Within PBEsol, Zn2Cd4Se3STe2 in C2 is found to have a mean electron effective mass of 0.06 m_e.
Within r2SCAN, Sb4Se4Br3Cl in P3m1 is found to have a mean electron effective mass of 0.33 m_e.
ScLu3C2F4 in Cm was studied in r²SCAN+SOC (remark: doubtful), where its mean electron effective mass equals 0.56 m_e.
B2NP in P-4m2 was studied in r2SCAN, where its mean electron effective mass equals 0.32 m_e.
Within r2SCAN, AlGaSrTeSe3 in Aem2 is found to have a mean electron effective mass of 0.33 m_e.
AuCuRb2O4 in Amm2 was studied in PBEsol, where its mean electron effective mass equals 1.56 m_e.
AgScSe2 in P-42_1m was studied in r²SCAN+D3(BJ)-ATM, where its mean electron effective mass equals 1.12 m_e.
LaCaAsS in R3m was studied in TASK, where its mean electron effective mass equals 0.38 m_e.
MgCaNa2As2 in P-4m2 was studied in N12, where its mean electron effective mass equals 0.12 m_e.
Within PBEsol, TaMg2N3 in C2/c is found to have a mean electron effective mass of 0.58 m_e.
Within r2SCAN, CaSrSi in F-43m is found to have a mean electron effective mass of 0.53 m_e.
Within TASK, AlGaB2P4 in Cm (remark: doubtful) is found to have a mean electron effective mass of 0.37 m_e.
Be3MgH4F4 in C2 was studied in PBEsol, where its mean electron effective mass equals 0.81 m_e.
SnLaSbS6 in P312 was studied in r2SCAN (remark: doubtful), where its mean electron effective mass equals 0.70 m_e.
Within LDA, Al5NP3As in Imm2 is found to have a mean electron effective mass of 0.28 m_e.
GaAl3P2AsSb in Pmm2 was studied in r2SCAN, where its mean electron effective mass equals 0.28 m_e.
BiSb3S4TeSe in Cm was studied in HSE06+D3(BJ), where its mean electron effective mass equals 0.66 m_e.
NaF3 in R-3m was studied in TASK (remark: doubtful), where its mean electron effective mass equals 4.96 m_e.
SnMgLi2S4 in P2/m was studied in PBEsol, where its mean electron effective mass equals 0.45 m_e.
Within PBEsol+U, BaSbBiO6 in P312 is found to have a mean electron effective mass of 0.48 m_e.
P2Te2SeS in P-1 was studied in EV93 (remark: doubtful), where its mean electron effective mass equals 0.41 m_e.
Within LDA, Hf3S4Se2 in Cm (remark: doubtful) is found to have a mean electron effective mass of 0.44 m_e.
AlZnScO4 in R3m was studied in mBJ (remark: doubtful), where its mean electron effective mass equals 2.57 m_e.
Within r2SCAN, Au6Fr2Se3S in Cm (remark: doubtful) is found to have a mean electron effective mass of 0.35 m_e.
Within r2SCAN, SnCd2SiAsSb3 in P1 (remark: doubtful: the gap is so narrow that the bands may be inverted) is found to have a mean electron effective mass of 0.03 m_e.
Within HLE17, Ac2SeSBr2 in P-4m2 is found to have a mean electron effective mass of 0.82 m_e.
Zn2CdMgS4 in Cm was studied in BEEF-vdW, where its mean electron effective mass equals 0.19 m_e.
Within SCAN, Sn2TiS3Se3 in P3m1 is found to have a mean electron effective mass of 0.88 m_e.
Within LDA, PbGe4S2Se3 in R3m (remark: doubtful: the gap is so narrow that the bands may be inverted) is found to have a mean electron effective mass of 0.16 m_e.
Within HSE06, Ga3In2As3P2 in R3m is found to have a mean electron effective mass of 0.07 m_e.
Within MS-PBEl, CdCu2GeS2Se2 in C2 is found to have a mean electron effective mass of 0.07 m_e.
CaK2GeO4 in I-4 was studied in BEEF-vdW, where its mean electron effective mass equals 0.46 m_e.